Simulation summary

cubic In3GaP4 (P-43m, #215) by PET-MAD-S 1.6+D3(BJ) (machine-learned potential) => volume 23.9 Å³ per atom
(010)-oriented monoclinic In2AlPSb2 surface (Cm, #8), d_slab = 8.8 Å by LDA => electron affinity 4.13 eV